Simulation summary

## diamond cubic silicon (Fd3̄m, No. 227), zinc interstitial defect (Znᵢ), in the lowest form on its migration path
HSE results
remark: the same calculation in r2SCAN missed its lab check
principal value of the isotropic elastic dipole tensor, P, for q = +2 and E_F = E_VBM (positive = expansive): 6.8 eV